First-principles data

[PBE0-D3(BJ)/SMD//B3LYP-D4] Si-O bond cleavage in Si(OH)₃-OH by H₃PO₄ in aqueous solution, 6 additional explicit water molecules, 1 M etchant, associative pathway, not the lowest path found (remark: this method missed its lab check): Gibbs free energy barrier at 25 °C (largest rise from the reactants or any preceding minimum) = 68.2 kJ/mol
[ωB97M-V/SMD//B3LYP-D4] the aqueous cleavage of the Si-N bond of Si(NH2)2(OH)-NHSiH3 (a cluster model of silicon nitride) by F⁻, 4 further explicit waters, etchant at 1 mol/L, an alternative to the lowest path found, associative path (remark: this method missed its lab check; ωB97M-V's Si-N barriers are far below those from measured etch rates): Gibbs free energy barrier at 25 °C (largest rise from the reactants or any preceding minimum) = 82.5 kJ/mol
[r2SCAN-D4/SMD//B3LYP-D4] aqueous cleavage of the Si-N bond of Si(OPO(OH)2)(OH)2-NHSiH3 (a cluster model of nitride in phosphoric acid) by H2PO4⁻, plus 3 explicit H2O, etchant conc. 1 M, proceeding associatively (remark: this method missed its lab check; ωB97M-V's Si-N barriers are far below those from measured etch rates): Gibbs free energy barrier at 25 °C (largest rise from the reactants or any preceding minimum) = 36.5 kJ/mol, log10(k_Eyring/s⁻¹) per bond at 25 °C with 1 mol/L etchant = 6.4
[r2SCAN-D4/SMD//B3LYP-D4] HF₂⁻-mediated Si–Si scission of Si(SiH₃)(SnH₃)(OH)-SiH₃ (a cluster representing SiGeSn) in aqueous medium, plus 3 explicit H2O, etchant conc. 1 M, proceeding associatively (remark: this method missed its lab check): Gibbs free energy barrier at 25 °C (largest rise from the reactants or any preceding minimum) = 70.3 kJ/mol, log10(k_Eyring/s⁻¹) per bond at 25 °C with 1 mol/L etchant = 0.5
[ωB97M-V/C-PCM//B3LYP-D4] the aqueous cleavage of the Hf-O bond of Hf(OH)3-OAl(OH)2(H2O) (a cluster model of doped or mixed HfO2) by H3PO4, 3 further explicit waters, etchant at 1 mol/L, a path on which the metal first binds the new group (remark: this method missed its lab check; the metal has fewer neighbors than in many solids, so may react far more easily than its film; the metal may hold too few waters; ωB97M-V's barriers on metals are below measured ones; forms with a further bridge, which can be much lower, were left out): Gibbs free energy barrier at 25 °C (largest rise from the reactants or any preceding minimum) = 46.5 kJ/mol, log10(k_Eyring/s⁻¹) per bond at 25 °C with 1 mol/L etchant = 4.7
[DLPNO-CCSD(T)/CBS//B3LYP-D4 plus ωB97M-V/SMD solvation] aq. H₂O₂ oxidation of GeH₂F-SiH₃ (Ge-Si bond, SiGe cluster model), 3 extra explicit H2O, [etchant] = 1 M, multistep oxidation, not the lowest path found (remark: this method missed its lab check; ωB97M-V's barriers for Ge and SiGe are far above those from measured etch rates): Gibbs free energy barrier at 25 °C (largest rise from the reactants or any preceding minimum) = 118.5 kJ/mol
[LC-ωPBE-D3(BJ)/SMD//B3LYP-D4] hydrolysis of the Si–H bond of the silicon cluster model SiH(SiH₃)₂-H in water, 6 additional explicit water molecules, pure water, associative mechanism (remark: this method missed its lab check): Gibbs free energy barrier at 25 °C (largest rise from the reactants or any preceding minimum) = 109.6 kJ/mol, log10 of the per-bond transition state theory rate in s⁻¹ at 25 °C in pure H2O = -6.4
[ωB97M-V/C-PCM//B3LYP-D4] HF₂⁻-induced splitting of Al(OH)F(H₂O)-NHAl(OH)₂(H₂O) (AlN model cluster) at its Al–N bond under aqueous conditions, 3 extra explicit H2O, [etchant] = 1 M, incoming ligand coordinates to the metal first (remark: this method missed its lab check; rough, as its top isn't a saddle; the metal has fewer neighbors than in many solids, so may react far more easily than its film; the metal may hold too few waters; ωB97M-V's barriers on metals are below measured ones; forms with a further bridge, which can be much lower, were left out): Gibbs free energy barrier at 25 °C (largest rise from the reactants or any preceding minimum) = 48.1 kJ/mol, log10(k_Eyring/s⁻¹) per bond at 25 °C with 1 mol/L etchant = 4.4
[ωB97M-V/SMD//B3LYP-D4] cleavage of the Sn–O bond by HCl in water for the Sn(OH)-OSnOH cluster model of SnO, 3 extra explicit H2O, [preassociated etchant] = 1 M, via initial coordination of the entering group to the metal (remark: this method missed its lab check; rough, as its top isn't a saddle; the metal has fewer neighbors than in many solids, so may react far more easily than its film; the metal may hold too few waters; ωB97M-V's barriers on metals are below measured ones; forms with a further bridge, which can be much lower, were left out): Gibbs free energy barrier at 25 °C (largest rise from the reactants or any preceding minimum) = 21.6 kJ/mol, log₁₀(k_TST/s⁻¹) per bond (25 °C, [preassociated etchant] = 1 M) = 9.0
[LC-ωPBE-D3(BJ)/SMD//B3LYP-D4] aqueous cleavage of the Sn-O bond of Sn(OH)3-OSn(OH)2CH3 (a cluster model of a tin-oxo resist) by acid hydrolysis with H3O⁺, explicit solvation by 3 extra waters, 1 molar etchant, hydrolytic mechanism (remark: this method missed its lab check; the metal has fewer neighbors than in many solids, so may react far more easily than its film; the metal may hold too few waters; ωB97M-V's barriers on metals are below measured ones; forms with a further bridge, which can be much lower, were left out): Gibbs free energy barrier at 25 °C (largest rise from the reactants or any preceding minimum) = 30.3 kJ/mol, log10(k_Eyring/s⁻¹) per bond at 25 °C with 1 mol/L etchant = 7.5
[LC-ωPBE-D3(BJ)/SMD//B3LYP-D4] the aqueous oxidation of the Ge-Ge bond of GeH(OH)2-GeH3 (a cluster model of germanium) by ClO⁻, 3 further explicit waters, etchant at 1 mol/L, multistep oxidation (remark: this method missed its lab check; only the oxidant's O transfer was searched, and its Cl transfer may be much faster; ωB97M-V's barriers for Ge and SiGe are far above those from measured etch rates): Gibbs free energy barrier at 25 °C (largest rise from the reactants or any preceding minimum) = 117.4 kJ/mol, log10(k_Eyring/s⁻¹) per bond at 25 °C with 1 mol/L etchant = -7.8
[ωB97M-V/SMD//B3LYP-D4] Si–O bond cleavage in Si(OH)₂F-OSiH₃ (a cluster model of SiO₂) by H₃PO₄ together with H₃O⁺ in aqueous solution, associative reaction path, 1 M etchant as a preformed complex, 3 added explicit waters (remark: this method missed its lab check): Gibbs free energy barrier at 25 °C (largest rise from the reactants or any preceding minimum) = 73.3 kJ/mol, log₁₀(k_TST/s⁻¹) per bond (25 °C, [preassociated etchant] = 1 M) = -0.1
[ωB97M-V/C-PCM//B3LYP-D4] Si-O bond cleavage in the Si(OH)₃-OC₂H₅ cluster model of deposited SiO₂ by the OH⁻ anion in aqueous solution, plus 3 explicit H2O, etchant conc. 1 M, proceeding associatively (remark: this method missed its lab check): Gibbs free energy barrier at 25 °C (largest rise from the reactants or any preceding minimum) = 48.7 kJ/mol, log10(k_Eyring/s⁻¹) per bond at 25 °C with 1 mol/L etchant = 4.3
[DLPNO-CCSD(T)/CBS//B3LYP-D4 plus ωB97M-V/SMD solvation] the aqueous cleavage of the Si-As bond of SiF3-AsH2 (a cluster model of arsenic-doped silicon) by OH⁻, 3 further explicit waters, etchant at 1 mol/L, associative path (remark: this method missed its lab check): Gibbs free energy barrier at 25 °C (largest rise from the reactants or any preceding minimum) = 42.1 kJ/mol, log10(k_Eyring/s⁻¹) per bond at 25 °C with 1 mol/L etchant = 5.4
[LC-ωPBE-D3(BJ)/SMD//B3LYP-D4] cleavage of the In–O bond by HCl in water for the InF₂(H₂O)-OIn(OH)₂(H₂O) cluster model of In₂O₃, 3 extra explicit H2O, [preassociated etchant] = 1 M, via initial coordination of the entering group to the metal (remark: this method missed its lab check; the metal has fewer neighbors than in many solids, so may react far more easily than its film; the metal may hold too few waters; ωB97M-V's barriers on metals are below measured ones; forms with a further bridge, which can be much lower, were left out): Gibbs free energy barrier at 25 °C (largest rise from the reactants or any preceding minimum) = 35.7 kJ/mol, log₁₀(k_TST/s⁻¹) per bond (25 °C, [preassociated etchant] = 1 M) = 6.5
[PBE0-D3(BJ)/SMD//B3LYP-D4] cleavage of the Si–O bond by H₃PO₄ in water for the Si(OH)₃-OSiH₃ cluster model of SiO₂, plus 4 explicit H2O, etchant conc. 1 M, proceeding associatively (remark: this method missed its lab check): Gibbs free energy barrier at 25 °C (largest rise from the reactants or any preceding minimum) = 62.1 kJ/mol, log10(k_Eyring/s⁻¹) per bond at 25 °C with 1 mol/L etchant = 1.9
[ωB97M-V/C-PCM//B3LYP-D4] aqueous cleavage of the Si-O bond of Si(OCH3)2(CH=CH2)-OCH3 by acid hydrolysis with H3O⁺, 3 additional explicit water molecules, 1 M etchant, associative pathway, not the lowest path found (remark: this method missed its lab check; probably too high, as the hydronium must stay beside the bond): Gibbs free energy barrier at 25 °C (largest rise from the reactants or any preceding minimum) = 74.7 kJ/mol
[PBE0-D3(BJ)/SMD//B3LYP-D4] aqueous cleavage of the Si-H bond of Si(OH)-H on an edge of a ten-atom cage cut from silicon and capped with H, as on a (100) face (a cluster model of silicon) by HF2⁻ with NH4⁺, microsolvated by 3 additional H2O, c(preassociated etchant) = 1 mol/L, competing associative path, not the lowest path found (remark: this method missed its lab check; rough, as a constrained structure stands in for a saddle): Gibbs free energy barrier at 25 °C (largest rise from the reactants or any preceding minimum) = 93.3 kJ/mol
[r2SCAN-D4/SMD//B3LYP-D4] cleavage of the Ge–O bond by H₃PO₄ in water for the GeH(SiH₃)₂-OH cluster model of SiGe, plus 3 explicit H2O, etchant conc. 1 M, proceeding associatively (remark: this method missed its lab check): Gibbs free energy barrier at 25 °C (largest rise from the reactants or any preceding minimum) = 39.3 kJ/mol, log10(k_Eyring/s⁻¹) per bond at 25 °C with 1 mol/L etchant = 5.9
[LC-ωPBE-D3(BJ)/SMD//B3LYP-D4] the aqueous cleavage of the Si-Si bond of Si(SiH3)(OH)2-SiH3 (a cluster model of silicon) by HF, 6 further explicit waters, etchant at 1 mol/L, an alternative to the lowest path found, associative path (remark: this method missed its lab check): Gibbs free energy barrier at 25 °C (largest rise from the reactants or any preceding minimum) = 89.6 kJ/mol
[r2SCAN-D4/SMD//B3LYP-D4] the aqueous cleavage of the Sn-N bond of SnF3-NHSn(OH)3 (a cluster model of the oxidised surface of a nitride of Sn) by H3PO4, 3 further explicit waters, etchant at 1 mol/L, a path on which the metal first binds the new group (remark: this method missed its lab check; the metal has fewer neighbors than in many solids, so may react far more easily than its film; the metal may hold too few waters; ωB97M-V's barriers on metals are below measured ones; forms with a further bridge, which can be much lower, were left out): Gibbs free energy barrier at 25 °C (largest rise from the reactants or any preceding minimum) = 92.4 kJ/mol, log10(k_Eyring/s⁻¹) per bond at 25 °C with 1 mol/L etchant = -3.4
[ωB97M-V/SMD//B3LYP-D4] Si–Si bond oxidation by H₂O₂ in the presence of HF in water (Si(SiH₃)₃-SiH₃ cluster model of Si), 3 extra explicit H2O, preassociated etchant at 1 mol/L, multistep oxidation (remark: this method missed its lab check): Gibbs free energy barrier at 25 °C (largest rise from the reactants or any preceding minimum) = 117.3 kJ/mol, log₁₀(k_TST/s⁻¹) per bond (25 °C, [preassociated etchant] = 1 M) = -7.8
[ωB97M-V/SMD//B3LYP-D4] Ge-O bond-breaking reaction in aqueous etching of Ge silicate by the F⁻ ion (cluster model GeF₃-OSi(OH)₃), 3 additional explicit water molecules, 1 M etchant, associative pathway, not the lowest path found (remark: this method missed its lab check; rough, as a constrained structure stands in for a saddle): Gibbs free energy barrier at 25 °C (largest rise from the reactants or any preceding minimum) = 38.0 kJ/mol
[ωB97M-V/C-PCM//B3LYP-D4] the aqueous cleavage of the Si-Si bond of SiH(SiH3)2-SiH3 (a cluster model of silicon) by water, 2 further explicit waters, in pure water, direct path with no adduct (remark: this method missed its lab check): Gibbs free energy barrier at 25 °C (largest rise from the reactants or any preceding minimum) = 161.8 kJ/mol, log10 of the per-bond transition state theory rate in s⁻¹ at 25 °C in pure H2O = -15.6